{"formula": "substrate-free HfO₂ film with a thickness of 3 cation layers, cut parallel to the (001) plane of the polar Pca21 crystal", "case": "polarization along c, 1 OH⁻ adsorbed on the positive surface and 1 H⁺ on the negative surface per 26 Å² cell", "xc": "r2SCAN+rVV10", "remark": "not checked against measurements", "mean bond distance from O to its 2 nearest-neighbor cations at the surface the polarization points away from [Å]": 2.00, "mean Bader charge on O atoms coordinated to 2 cations on the negatively poled surface [e]": -1.25, "mean bond distance from O to its 3 nearest-neighbor cations at the surface the polarization points away from [Å]": 2.15, "mean Bader charge on O atoms coordinated to 3 cations on the negatively poled surface [e]": -1.34, "mean bond distance from O to its 4 nearest-neighbor cations at the surface the polarization points away from [Å]": 2.14, "mean Bader charge on O atoms coordinated to 4 cations on the negatively poled surface [e]": -1.32}
{"formula": "substrate-free Hf₀.₅Zr₀.₅O₂ film with a thickness of 8 cation layers, cut parallel to the (011) plane of the polar Pca21 crystal", "case": "c as the polar axis, Hf layers alternating with Zr layers, 37 Å² surface cell with 1 H₂O added to each side and 1 H⁺ removed from the positive side and placed on the negative side", "xc": "r2SCAN+rVV10", "remark": "not checked against measurements", "avg. O bond length (O CN = 2, positive polar face) [Å]": 1.99, "average Bader charge on O atoms bonded to 2 cations at the positively polarized surface [e]": -1.25, "avg. O bond length (O CN = 3, positive polar face) [Å]": 2.10, "average Bader charge on O atoms bonded to 3 cations at the positively polarized surface [e]": -1.30, "average cation–OH bond length for 1-fold coordinated OH on the positive polar surface [Å]": 1.93, "average Bader charge of OH coordinated to 1 cation on the positively polarized surface [e]": -0.63}
{"formula": "substrate-free ZrO₂ film with a thickness of 8 cation layers, cut parallel to the (111) plane of the polar Pca21 crystal", "case": "polar axis ∥ c, uncapped, with in-plane lattice relaxation, areas quoted as cut", "xc": "r2SCAN+rVV10", "remark": "not checked against measurements", "mean bond distance from O to its 2 nearest-neighbor cations at the surface the polarization points away from [Å]": 2.00, "mean Bader charge on O atoms coordinated to 2 cations on the negatively poled surface [e]": -1.25, "mean bond distance from O to its 3 nearest-neighbor cations at the surface the polarization points away from [Å]": 2.15, "mean Bader charge on O atoms coordinated to 3 cations on the negatively poled surface [e]": -1.34, "mean bond distance from O to its 4 nearest-neighbor cations at the surface the polarization points away from [Å]": 2.20, "mean Bader charge on O atoms coordinated to 4 cations on the negatively poled surface [e]": -1.34}